Simulation summary

According to HSE06, CsNbRb2Se3Te (Cm, no. 8) has an atomic volume of 41 Å3/atom. At the r2SCAN level, HfNbSn (Fmm2, no. 42) shows an atomic volume of 20 Å3/atom.